Computed values

Calculations on V_Ru in a-Ru70Ta30 (mean of the per-site values) with PBEsol on r2SCAN geometries (remark: not checked against measurements; a learned potential made the glass; sites were chosen for an easy hop of the host's atom) yield a barrier for a neighbouring Ru atom to hop in of 0.40 eV.
With RPBE on r2SCAN geometries, we obtain for a vacancy of Ru in amorphous Ru50Zr50 (mean over sites) (remark: not checked against measurements; a learned potential made the glass; sites were chosen for an easy hop of the host's atom) a barrier for a neighbouring Ru atom to hop in of 0.94 eV.